Simulation summary

TiMoGe₂Si₂ (#5) by PBEsol → atomic volume 14.3 A^3/atom
ordered Si₀.₅Ge₀.₁₂₅Sn₀.₃₇₅ (#160), neutral Sn-on-Si antisite (site 4 of 4), 32-atom cell, μi = μi(pure element) by PET-OMat-S (machine-learned potential) → formation energy 0.20 eV
CuZnSe₂ (#160), P dopant on a Se site (next to 3 Cu and 1 Zn), dopant: P, 25% by PBEsol → cell length a 3.820 angstrom, c lattice constant 19.23 angstrom, average nearest-neighbor distance at the 4-coordinate dopant site 2.303 angstrom, ΔV/V (per-atom volumes) -3.692 %
ordered W₀.₈Mo₀.₂ (#166) by PBEsol → atomic volume 15.6 A^3/atom
CsEuSi₄ (#47) by PBEsol → cell length a 3.886 angstrom, b 4.285 angstrom, c lattice constant 9.511 angstrom
(010)-oriented MgCd₂Zn₂Te₅ surface (#44), thickness t = 6.7 Å by r2SCAN (remark: doubtful: it includes the strain energy of another functional's geometry) → E_surf 0.33 J m⁻²
YThNi₄B₄C₂ (#65) by PBEsol → density of states within about 0.4 eV of the Fermi energy 0.462 states/eV per atom, polycrystalline shear modulus in the Voigt-Reuss-Hill approximation 75.29 GPa, Young's modulus (Voigt–Reuss–Hill average) 201.3 GPa, maximum phonon frequency at Γ (simulation cell) 1278 cm^-1, ΔH_mix relative to ThNi₂B₂C (I4/mmm) and YNi₂B₂C (I4/mmm) 8.092 meV per atom, Poisson's ratio (Hill) 0.337
(100)-oriented ordered Mg₀.₂Zn₀.₈O surface (#12), thickness t = 13.0 Å by r2SCAN → valence band maximum below the vacuum level 4.85 eV
Cu₃Se₂ (#8), neutral vacant Cu site (7-fold site), copper-rich, 30 atoms/cell by r2SCAN (remark: doubtful: it includes the strain energy of another functional's geometry) → formation energy 0.41 eV
(100)-oriented ordered Zr₀.₅Ti₀.₅Si surface (#31), thickness t = 5.6 Å by PBEsol → mean nearest-neighbour (NN) spacing 2.485 angstrom, extent of the slab's atomic coordinates along the surface normal 3.883 angstrom, separation of the closest pair of atoms 2.383 angstrom
ReSTe (#160) by PBE+D3(BJ) → heat of formation -0.10 eV/atom
YSc₅N₆ (#10), neutral vacant N site (site 1 of 4), cell size N_atoms = 24 by r2SCAN → mean radial shift ⟨Δr⟩ of the defect's first neighbours (negative if inward) 0.072 angstrom, maximum host-atom displacement Δr_max 0.086 angstrom
ZrNbC2 (R-3m), (11-20) surface, 8.0 Å film by PBE (remark: doubtful: it includes the strain energy of another functional's geometry) → E_surf 3.07 J m⁻²
ZrTe2 (P-3m1), sheet, 4 layers by WC → density of states within about 0.2 eV of the Fermi energy 0.338 states/eV per atom
Ga₄Al₂N₅P (#156) by PBEsol → heat of formation -0.71 eV/atom
(110)-oriented VMn surface (#221), thickness t = 6.0 Å by PET-OMAD-S (machine-learned potential) → E_surf 3.19 J m⁻²
4H-tin disulfide, two-dimensional crystal, 4 ML by RPBE+D3 → electron affinity (EA) 5.19 eV [measured: SnS2 (P-3m1): electron affinity 4.16 eV (single crystal, 300 K, slight surface contamination, possible band bending, XPS and IPES)]
BaS (barium sulfide) (#194), (112̄0)-oriented surface, thickness t = 6.6 Å by PBE → electron affinity (EA) 2.33 eV [measured: BaS (cubic, Fm-3m): electron affinity 0.84 eV (800 K)]
W₂Ni₃Si (#194), neutral Si-on-Ni antisite, cell size N_atoms = 36 by PBE → density of states within about 0.4 eV of the Fermi energy 0.794 states/eV per atom, electron spin polarization in an energy window around EF -3.89 %, largest local magnetic moment (spin contribution) 0.225 μ_B
ordered AlSe₀.₅S₀.₅, two-dimensional crystal by HSE06@PBE (remark: doubtful) → electron affinity (EA) 3.73 eV
CdI2-type hafnium diselenide, two-dimensional crystal, 3 ML by PBE → valence band maximum below the vacuum level 5.43 eV
diamond cubic Si (Fd-3m), neutral O interstitial, 54-atom cell, from the pure elements by RPBE (remark: doubtful: it includes the strain energy of another functional's geometry) → formation energy -2.05 eV
α-TiPt, neutral vacant Ti site, titanium-rich, 32 atoms/cell by SevenNet-l3i5 (machine-learned potential) → formation energy 2.08 eV
Cd₃Zn₃SSe₅ (#156), neutral vacant Se site (site 4 of 5), cell size N_atoms = 36 by HSE06@PBE → calculated largest spacing between adjacent energy levels near the Fermi level 1.624 eV, calculated E_gap (HOMO-LUMO) 1.624 eV
rutile VO2 (P42/mnm), (100) surface, 4.5 Å film by PBE → density of states within about 0.2 eV of the Fermi energy 0.935 states/eV per atom
Ru (ruthenium), (101̄0)-oriented film, about 7 Å thick, with platinum in place of the outermost ruthenium by PBEsol → workfunction 5.67 eV
NbP (niobium phosphide) (#187), (112̄0)-oriented surface, thickness t = 6.6 Å by LDA → workfunction 4.38 eV
HfSn₃Se₃S₅, two-dimensional crystal by r2SCAN → valence band maximum below the vacuum level 6.49 eV
(001)-oriented orthorhombic rhodium germanide surface, thickness t = 13.0 Å by PET-OMat-S (machine-learned potential) → E_surf 1.38 J m⁻²
ε-Cu3Sn (Pmmn), (100) surface, 8.5 Å film by PBEsol → density of states within about 0.2 eV of the Fermi energy 0.312 states/eV per atom
In3B2AlSb6 (P2) by PBEsol → density of states within about 0.4 eV of the Fermi energy 0.102 states/eV per atom
(101̄0)-oriented D019 NbCo₃ surface, thickness t = 9.0 Å by PET-OMat-S (machine-learned potential) → E_surf 2.47 J m⁻²